DFT results

Task: estimate the rev-vdW-DF2 result for NH/η2-CuAl(001) (Al/Cu-terminated, b < c < a setting) (periodic surface cell of 1.23 square nanometres) (remark: the surface itself rearranges; at best metastable in rev-vdW-DF2).
Answer: φ (coverage 8.9 nm⁻²) 3.04 eV and mean net charge per adsorbate from Bader analysis, coverage 8.9 per nm² -1.49 e

Q: What does r2SCAN+rVV10 give for the band of the O-H stretch of hydrogen-bonded OH bonded to Si (one mode per cell) at the reacting site after the step O-H* + MoCl5 → O-MoCl4* + HCl on α-cristobalite SiO2(101) surface with 4.9 single silanol groups per nm² (slab model with a cell area of 1.6 nm²) (remark: such values missed their lab check in r2SCAN+rVV10; the product may have lower forms; rough for a hydrogen-bonded group)?
A: The Morse estimate of the anharmonic vibrational wave number is 3411 cm⁻¹.

Task: estimate the harmonic transition-state theory on optB88-vdW//rev-vdW-DF2 result for the surface reaction AlI(a) → Al(a) + I(a) over Al/Rh-terminated RhAl(110) precovered by O at 8.9 per nm² (periodic surface cell of 1.01 square nanometres) (remark: the same calculation in rev-vdW-DF2 missed its lab check on clean surfaces' barriers; the surface itself rearranges; may include a further rebuilding of the surface).
Answer: log10 of the forward rate constant in s⁻¹ at 200 °C 3.1, log10 of the forward rate constant in s⁻¹ at 300 °C 4.7, log10 of the forward rate constant in s⁻¹ at 400 °C 5.8 and log10 of the reverse reaction rate per site in s⁻¹ at unit coverages and 300 °C 6.1

Q: What does RPBE//r2SCAN+rVV10 give for the etch step *IrO2 + *O → IrO3(g) (the Ir is an adatom, and takes O from the terrace) on Ir(111) whose terrace holds 8.8 O atoms per nm² (in-plane supercell area: 1.02 nm2) (remark: not checked against measurements; a higher saddle may lie on the way; its electronic state is in doubt; the open-shell product is less sure)?
A: The overall activation barrier including product desorption (maximum energy increase from any state to a subsequent one) is 0.69 eV.

Task: estimate the r2SCAN+rVV10 result for a shorted capacitor of polar (Pca21) ZrO2 (001) between B-ended TiB2(0001) electrodes (8 cation planes thick, AlB2-type TiB2 strained to fit the film, abrupt single-domain model, polarization counted from cubic fluorite, planes counted from the interface that the polarization points away from) (remark: not checked against measurements).
Answer: average cation Bader charge in cation layer 1 2.58 e, average cation Bader charge in cation layer 2 2.68 e, average cation Bader charge in cation layer 3 2.68 e, average cation Bader charge in cation layer 4 2.68 e, average cation Bader charge in cation layer 5 2.68 e and average cation Bader charge in cation layer 6 2.68 e

Q: What does HISS give for interstitial N atom in the vicinity of the SiO2/Si3N4 interface (1.1 Å into the amorphous SiO2 from interface 2, bonded to 1 N + 1 Si at charge +1, bonded to 3 Si at charge -3, Fermi level at the VBM of amorphous Si3N4, against N2 molecules) (remark: one site in one model; its depth differs with its charge; not checked against measurements)?
A: The E_f (q = +1) is 2.43 eV.

Q: What does r2SCAN meta-GGA give for SiGe:Mn (F-43m, N_Mn = 3.7×10²⁰ cm⁻³, 1.56% of Si sites) (neutral dopants arranged periodically in an ordered alloy, cell fixed to the undoped r2SCAN cell) (remark: not checked against measurements)?
A: The mean linear eigenstrain of the cell is 0.050 %, the doping-induced linear strain coefficient β (ε = βN) is 1.37 Å^3 and the calculated lattice-strain component of ΔE_g upon doping is 0.002 eV.

Q: What does HSE06-D3(BJ)//r2SCAN+rVV10 give for the reaction O-H* + O-Zr(NMe2)3* → (O)2Zr(NMe2)2* + HNMe2 (later ligand exchange; following O-H* + Zr(NMe2)4 → O-Zr(NMe2)3* + HNMe2; the grafted Zr is bonded to two O and one OH of the surface) on hydroxylated monoclinic HfO2(001), with 7.6 bridging OH per nm² (computational cell spanning 1.06 nm^2)?
A: The lowest unoccupied orbital energy of the slab on the vacuum scale after the step, once any gaseous product has left is -1.19 eV.

Q: What does rev-vdW-DF2 give for the surface reaction H2O2(ads) → 2 OH(ads) on Mo(110) with CO preadsorbed at a coverage of 12.5 nm⁻² (periodic surface cell of 1.12 square nanometres) (remark: not checked against measurements)?
A: The ΔE_r (each adsorbed species calculated separately) is -4.84 eV.

Q: What does PW6B95-D3(BJ)//ωB97X-D3(BJ) give for the product complex of the gas-phase protolysis Hf(N(CH3)2)3Cp + HCOOH → Hf(N(CH3)2)2(HCOO)Cp + HN(CH3)2 (spin singlet) (remark: not checked against measurements)?
A: The ΔH(298 K) relative to separated reactants is -153.2 kJ mol⁻¹.

Task: estimate the LAK on r2SCAN geometries result for GaAs:Sb (F-43m, N_Sb = 3.4×10²⁰ cm⁻³, 1.56% of As sites) (periodic dopants in the neutral charge state, lattice vectors of the r2SCAN-relaxed undoped host, spin-orbit effects omitted) (remark: not checked against measurements).
Answer: E_c(L) − E_CBM in the undoped host 0.271 eV and change from undoped to doped in the band-edge-referenced energy of the L conduction valley -0.007 eV

Q: What does BEEF-vdW on rev-vdW-DF2 geometries give for an ordered monolayer of the phosphonic acid C7H9O3P (R-PO(OH)2 → RPO3H* + ½ H2, R = benzyl) on bare (0001)-oriented ruthenium surface (3.97 molecules/nm², 2 per cell) (remark: not checked against measurements)?
A: The monolayer formation energy per molecule from the uncoated substrate and the vapor (negative values favorable) is -1.66 eV and the φ (uncoated substrate) is 5.24 eV.